DFT results

Formula  Symmetry  System  Method  Remark  Result
(101) surface of α-cristobalite SiO2 with 4.9 Q³ silanols/nm²  -  band of the O-H stretch of weakly hydrogen-bonded OH bonded to Si (the higher in wavenumber of 2 such; 2 modes per cell) at the reacting site before the step O-SiMe3* + SiCl4 → O-SiCl3* + SiMe3Cl (earlier: SiMe3(NMe2) binds at O-H and loses NMe2 as HNMe2), 1.6 nm² surface cell  HSE06-D3(BJ)  -  mean bond distance of the stretching bonds 0.961 angstrom
Ti2AlN  P6_3/mmc  In_N center  RPBE on r2SCAN geometries  not checked against measurements  dissolution energy of In with bulk In and N2 as reference states 9.83 eV
amorphous In-Ga-Zn-O (In:Ga:Zn = 2:1:1)  -  Zn atom (bonded to 4 O; 2.89 Å from the defect) at interstitial H (charge +1; as a hydroxyl; nearest metals Zn at 2.5 Å, In at 2.6 Å, Zn at 2.7 Å, Ga at 2.9 Å and Zn at 2.9 Å)  DFT (r2SCAN)  not checked against measurements; a learned potential made the glass; includes a lasting rearrangement of the glass; without the cell's charged background, about 0.2 eV higher per unit of positive charge; with the core hole its sign may differ  initial-state Zn 1s core-level binding energy shift relative to the Zn average in the defect-free film -0.11 eV; ΔEB(Zn 1s, initial state) with respect to the same site in the defect-free cell 0.03 eV
gas-phase ion-pair formation e⁻ + Zr(NMe2)3(O2CH) → Zr(NMe2)2(O2CH)⁺ + NMe2⁻ + e⁻  -  -  B2GP-PLYP-D3(BJ)//ωB97X-D3(BJ)  not checked against measurements  0 K thermochemical limit for the reaction 8.56 eV